Simulation summary

Q: What does r2SCAN-D4/SMD//B3LYP-D4 give for the aqueous cleavage of the Si-O bond of Si(CH2NH2)(OH)2-OSiH3 (a cluster model of a low-k film or a silane's monolayer) by water (helped by H3PO4) (3 further explicit waters, etchant at 1 mol/L, associative path) (remark: this method missed its lab check)?
A: The Gibbs energy barrier at 25 °C (largest rise from the reactants or any minimum reached first) is 49.4 kJ/mol and the log10 of the Eyring rate per bond in s⁻¹ (25 °C, 1 mol/L of etchant) is 4.1.